{"formula": "In3GaAlAs5", "sg": "Imm2", "xc": "r2SCAN meta-GGA", "calculated bandgap [eV]": 0.56}
{"formula": "Al₂PdPt₃Y₂", "sg": "P3m1", "xc": "TM", "calculated bandgap [eV]": 0.00}
{"formula": "Ni₃Si₃Ti₂Zr", "sg": "P3m1", "case": "+3% biaxial strain in the (0001) plane", "xc": "LC-ωPBE", "calculated bandgap [eV]": 4.57}
{"formula": "Hf5ZrO6", "sg": "P-6", "case": "+3% shear strain between [1-100] and [0001]", "xc": "N12", "calculated bandgap [eV]": 0.00}
{"formula": "O₆Pb₃Sn", "sg": "R-3", "case": "+2% uniaxial strain along [11-20], other dimensions held", "xc": "HSE06 hybrid DFT", "calculated bandgap [eV]": 1.56}
{"formula": "MgSnCl6", "sg": "R-3", "xc": "HSE06 hybrid DFT", "calculated bandgap [eV]": 3.67}
{"formula": "CdCsLiS₂", "sg": "P3m1", "xc": "HSE06 hybrid DFT", "calculated bandgap [eV]": 2.49}
{"formula": "BN₃Ti₄", "sg": "R-3m", "xc": "DFT-LDA", "calculated bandgap [eV]": 0.00}